* Cd7S4Se3 [R3m], neutral Cd vacancy defect (site 3 of 7), 42-atom supercell, elemental reference states: GGA-PBEsol defect formation energy 3.86 eV
* Ti6Ru7Al16 intermetallic [Fm-3m], neutral Al vacancy defect (13-fold site), 29-atom supercell, elemental reference states: LAK (remark: doubtful: it includes the strain energy of another functional's geometry) defect formation energy 3.00 eV
* Mo3VS6Se2 [Cm], neutral vanadium self-interstitial, 24-atom supercell, elemental reference states: r2SCAN+rVV10 (remark: doubtful: it includes the strain energy of another functional's geometry) defect formation energy -1.32 eV
* Bi3O4Br [P4/mmm], neutral Bi vacancy defect (8-fold site), 32-atom supercell, elemental reference states: HSE (remark: doubtful: it includes the strain energy of another functional's geometry) defect formation energy 6.54 eV
* magnesium hafnium oxide MgHf2O5 [Cmc2_1], neutral antisite Hf on the Mg sublattice, 32-atom supercell, elemental reference states: GGA-PBEsol defect formation energy 1.98 eV
* CsBiSTe [R3m], neutral Te vacancy defect, 28-atom supercell, elemental reference states: vdW-DF2 defect formation energy 1.58 eV
* ordered In0.5Ga0.5P0.75As0.25 [Pm], neutral antisite Ga on the P sublattice (site 3 of 6), 32-atom supercell, elemental reference states: DFT-LDA (remark: doubtful: it includes the strain energy of another functional's geometry) defect formation energy 1.81 eV
* ordered Cs0.5K1.5CuP [Pm], neutral K vacancy defect (next to 2 Cs, 4 Cu, 5 K and 4 P), 32-atom supercell, elemental reference states: r2SCAN+D4 (remark: doubtful: it includes the strain energy of another functional's geometry) defect formation energy 0.88 eV